{"formula": "amorphous In-Ga-Zn oxide (In:Ga:Zn = 1:3:2)", "case": "Ga atom (bonded to 4 O; 2.98 Å from the defect) at interstitial H (charge -1; as H on metal; nearest metals Zn at 1.7 Å, Zn at 1.7 Å, Ga at 2.8 Å, Ga at 3.0 Å and Ga at 3.4 Å)", "xc": "r2SCAN", "remark": "not checked against measurements; a learned potential made the glass; usually not the lowest form at this charge; without the cell's charged background, about 0.2 eV higher per unit of positive charge; with the core hole its sign may differ", "Ga 1s XPS binding energy shift (initial-state approximation) referenced to the mean of all Ga sites in the defect-free film [eV]": -0.06, "Ga 1s binding energy shift without final-state effects, relative to the same atom in the absence of the defect [eV]": -0.01}
{"formula": "(110)-oriented SrTiO3/BaTiO3 perovskite superlattice", "case": "3 and 1 cation planes in turn, stress-free, space group Pm, pseudocubic axes a ≤ b, single domain at 0 K and fixed strain", "xc": "PBEsol", "remark": "the same calculation in r2SCAN+rVV10 missed its lab check; functionals disagree over twofold along one direction; functionals disagree on how polar it is; the cell is polar, so this may be a frozen ferroelectric's response; its symmetry isn't settled; omits the quantum motion that keeps real SrTiO3 non-polar", "mean zero-frequency dielectric permittivity ε(0)": 192, "static permittivity ε_⊥ perpendicular to the layers": 174, "static ε_r (E ∥ a)": 145, "static permittivity in the b direction": 145, "static permittivity ε_c": 286}
{"formula": "near-interface V_O at the 4H-SiC(0001)/Al2O3 interface", "case": "3.1 Å into amorphous Al2O3 from interface 2 (C face, (000-1), of 4H-SiC), site bonded to 3 Al", "xc": "TASK", "remark": "one site in one model; a nearby site is lower; a lower state of another sort isn't counted; the same calculation in HSE06 missed its lab check", "thermodynamic transition level ε(+1/0) relative to the 4H-SiC valence band maximum [eV]": 1.43}
{"formula": "iridium", "sg": "No. 225", "case": "freestanding 1.16 nm (100) film, 6-atomic-layer slab, ordered O adsorption on the top side at a coverage of 6.7 × 10¹⁴ atoms/cm², conduction along [011] at 300 K", "xc": "RPBE on rescaled r2SCAN geometries", "remark": "not checked against measurements", "ballistic conductance divided by width (G_b/W) [G₀/nm]": 18.5, "ballistic Landauer conductance per cross-sectional area G/A [×10¹⁵ S/m²]": 1.23, "ballistic conductance per area normalized to the bulk value": 0.616, "conductivity relative to bulk at the same constant relaxation time": 0.392, "ballistic conductance ratio G/G_clean (same crystallographic direction)": 0.731}
{"formula": "single gas-phase pair of neutral B and P atoms", "case": "lowest of the calculated electronic states", "xc": "scalar-relativistic r2SCAN", "energy difference ΔE between the second-lowest and lowest electronic configurations found at a separation of 0.07 Å [eV]": 0.21, "energy difference ΔE between the second-lowest and lowest electronic configurations found at a separation of 0.1 Å [eV]": 0.65, "energy difference ΔE between the second-lowest and lowest electronic configurations found at a separation of 0.15 Å [eV]": 0.60, "energy difference ΔE between the second-lowest and lowest electronic configurations found at a separation of 1.3 Å [eV]": 0.85, "energy difference ΔE between the second-lowest and lowest electronic configurations found at a separation of 1.4 Å [eV]": 0.27, "energy difference ΔE between the second-lowest and lowest electronic configurations found at a separation of 1.5 Å [eV]": 0.19}
{"formula": "Sc,F-codoped polar orthorhombic ZrO2 (Pca2₁) with Sc on 6.25% of cation sites and F on 3.12% of anion sites", "case": "mechanically free, single SQS configuration Zr30Sc2O62F2, uniform polarization flip, spacer layers turn polar and polar layers turn into spacers", "xc": "r2SCAN+rVV10", "remark": "this method missed its lab check; another path to the same state is lower; real films switch at far lower fields", "ideal coercive field from the steepest point of the switching energy profile, forward [MV/cm]": 17.5, "intrinsic switching field from the maximum slope of the energy path, backward [MV/cm]": 10.5}
{"formula": "OH on amorphous Si3N4 (4.3 NH2 and 4.3 NH per nm²)", "case": "non-dissociative adsorption, θ = 0.86 nm⁻²", "xc": "r2SCAN+rVV10", "remark": "one small patch, and a learned potential made the glass; the surface is metastable, as it has a lower form; a bond of the surface opens", "Bader charge on the adsorbate (net, positive for electron loss) [e]": -0.86, "vacuum level shift ΔE_vac due to adsorption [eV]": 0.08, "adsorbate spin magnetic moment from Hirshfeld partitioning (absolute value) [μB]": 0.00}
{"formula": "gaseous Al(CH3)2Br", "case": "p = 10 Pa, p(N2) = 100 Pa", "xc": "unimolecular rate theory on PBE0-D3(BJ)", "remark": "the same calculation in ωB97M-V missed its lab check on main-group rates", "log10 of an upper bound on the total one-step unimolecular decomposition rate in s⁻¹ at 100 °C": -28.3, "log10 of an upper bound on the total one-step unimolecular decomposition rate in s⁻¹ at 200 °C": -18.5, "log10 of an upper bound on the total one-step unimolecular decomposition rate in s⁻¹ at 300 °C": -12.2, "log10 of an upper bound on the total one-step unimolecular decomposition rate in s⁻¹ at 400 °C": -7.7, "temperature at which the maximum estimate of the total one-step unimolecular dissociation rate reaches 0.01 s⁻¹ [°C]": 595}
{"formula": "InP", "sg": "F-43m", "case": "Sn on In's site at the intrinsic stacking fault on (111), charge +1", "xc": "r2SCAN (VASP)", "remark": "not checked against measurements; uncertain by about 0.005 eV from the potential step across the fault", "dopant segregation energy at the site closest to the fault plane, taken from the side of the polar fault with the lower dopant energy, negative values meaning segregation is favored [eV]": 0.018, "dopant segregation energy at the most favorable site near the fault, taken from the side of the polar fault with the lower dopant energy, negative values meaning segregation is favored [eV]": 0.000}
{"formula": "Mo(NH2)F5* → MoF5* + NH2* on the Mo/N-terminated β-Mo2N(001) surface", "xc": "harmonic transition-state theory on optB88-vdW//rev-vdW-DF2", "remark": "the same calculation in rev-vdW-DF2 missed its lab check on barriers", "log10(k_f/s⁻¹) at 200 °C": 8.6, "log10(k_f/s⁻¹) at 300 °C": 9.2, "log10(k_f/s⁻¹) at 400 °C": 9.6, "log10 k_b (s⁻¹ per site, unit coverages) at 300 °C": -4.6}
{"formula": "the intermediate in the aqueous cleavage of the Si-N bond of Si(CH3)3-NHSiH3 (a cluster model of SiCN) by OH⁻", "case": "3 further explicit waters, etchant at 1 mol/L, associative path; at this point: adduct", "xc": "B3LYP-D4/C-PCM", "distance between the central Si and the leaving N [angstrom]": 1.926, "length of the new Si-O bond [angstrom]": 2.037, "angle of the new bond relative to the bond to the leaving group [degrees]": 176}
{"formula": "lanthanum platinum boride (LaPt2B)", "sg": "No. 180", "case": "r2SCAN-relaxed structure", "xc": "r2SCAN", "⟨v_F⟩ [×10⁵ m/s]": 4.47}
{"formula": "In-Ga-Zn oxide (amorphous, 4:2:3 metal atomic ratio)", "case": "O atom (bonded to 2 In and 2 Ga; to 2 In and 1 Ga without the defect; 3.29 Å from the defect) at interstitial H (charge -1; as a hydroxyl; nearest metals Ga at 2.4 Å, Zn at 2.6 Å, Zn at 2.8 Å, In at 2.9 Å and Ga at 3.0 Å)", "xc": "r2SCAN", "remark": "such values missed their lab check; a learned potential made the glass; metals trap two of the electrons, and in HSE06 such forms are almost never as stable as charge +1", "¹⁷O quadrupole coupling constant (C_Q) [MHz]": -2.19, "EFG asymmetry parameter η": 0.82}
{"formula": "gas-phase dissociative electron attachment e⁻ + GeMe2(OMe) → GeMe(OMe) + CH3⁻", "xc": "PBE0-D3(BJ)//ωB97X-D3(BJ)", "remark": "not checked against measurements", "minimum energy thermochemically required for the reaction at 0 K [eV]": 1.67}
{"formula": "Si0.5Ge0.5(100)-(2×1) surface, each dimer atom capped by one H", "case": "etch step (*Ge)2GeF2 + HF(g) → (*Ge)GeF3 + *GeH (HF breaking the Ge-Ge back bond; once the site has reacted with 1 HF), 1.22 nm^2 surface supercell", "xc": "rev-vdW-DF2//r2SCAN+rVV10", "remark": "not checked against measurements; one random arrangement of the alloy", "binding energy of the reactant on the surface before reaction (negative if bound) [eV]": -0.42, "ΔE from the separated reactants to the product [eV]": -0.03}
{"formula": "aqueous-phase scission of the Si-C linkage by H3PO4 in the Si(OH)3-CH3 cluster representing a low-κ SiCOH dielectric", "case": "1 M etchant, 3 more waters treated explicitly, direct channel with no intermediate adduct, distinct from the lowest-lying path found", "xc": "LC-ωPBE-D3(BJ)/SMD//B3LYP-D4", "remark": "this method missed its lab check", "effective activation Gibbs energy at 25 °C (maximum rise above the lowest preceding minimum, reactants included) [kJ/mol]": 184.1}